Simulation summary

revTPSS predicts that rock-salt titanium(IV) carbide (Fm3̄m, no. 225) (under an applied pressure of 3 GPa) (remark: without LO-TO splitting) has an ω_max(Γ) of 566 1/cm.